A sheet of InScTe3 (space group Cm) (1 layer) was studied in PBE+D3(BJ) (remark: doubtful), where its E_vac − E_CBM equals 4.73 eV.